DFT results

Calculations on the Ga–C complex (Ga_Al–C_Al) in α-Al2O3 with r²SCAN (remark: C_Al–Ga_Al(-1) has rearranged away from the named sites) yield an ε(1+/1-) − E_v of 3.92 eV.

With r²SCAN, we obtain for the (010) surface of LaY2Ni4Zn2 (space group C2/m) (ending in LaY2Ni4Zn2 over LaY2Ni4Zn2) an outward shift δz of outer La atoms with respect to mid-slab of 0.26 Å, an outward shift δz of outer Ni atoms with respect to mid-slab of -0.17 Å, an outward shift δz of outer Zn atoms with respect to mid-slab of -0.02 Å and an outward shift δz of outer Y atoms with respect to mid-slab of 0.02 Å.

Calculations on a Sr vacancy in BaSr2O3 (space group P-3m1, no. 164) with r2SCAN with HSE06 band edges (remark: further charges may be stable) yield a PL band width W(300 K) for electron capture by the -1 state of 0.56 eV.

With r2SCAN with HSE06 band edges, we obtain for a native F interstitial in Hg2(AsO4)F (space group C2/c, no. 15) (remark: further charges may be stable) an ε(0/1-) − E_v of 0.57 eV and an E_c − ε(0/1-) of 1.63 eV.

Calculations on the random-alloy phase of HgSe1−xTex (x = 0.762) (space group P3221, no. 154) with r2SCAN+rVV10 yield an E_f of -0.17 eV/atom.

With r²SCAN, we obtain for a (0001)-oriented Cu3VSeS3 surface (space group R3m, no. 160) (outermost layer 3 Cu, subsurface SeS3, from the bulk band edges) an ionization potential of 5.89 eV.

Calculations on a (001)-oriented Ba5SiO4Br6 surface (space group C2/c, no. 15) (outermost layer a half layer of Br, subsurface Ba, from the bulk band edges) with HSE yield an E_vac − E_CBM of 0.46 eV.

With r²SCAN, we obtain for a (110)-oriented ZnTiN2 surface (space group I-42d, no. 122) (outermost layer ZnTiN2, subsurface ZnTiN2, from the bulk band edges) an ionization potential of 4.72 eV.